DFT results

When the polar Pca2₁ phase of ZrO$_2$ with 6.25 cat.% Lu and compensating vacancies on 1.56% of O sites (0% biaxial strain relative to the polar phase's (111) plane, lowest-energy orientation for this phase, one Zr$_{30}$Lu$_2$O$_{63}$ SQS cell) is calculated with r2SCAN+rVV10, the average Bader charge of Lu is 2.21 e, the average Bader charge of Zr is 2.69 e and the average Bader charge of O is -1.35 e.
When antipolar orthorhombic (Pbca) HfO$_2$ doped with 6.25 cat.% Lu, charge-compensated by oxygen vacancies on 1.56% of the O sites (-2% biaxial strain relative to the polar phase's (111) plane, lowest-energy orientation for this phase, one Hf$_{30}$Lu$_2$O$_{63}$ SQS cell) is calculated with r2SCAN+rVV10, the average Bader charge of Lu is 2.19 e, the average Bader charge of Hf is 2.72 e and the average Bader charge of O is -1.37 e.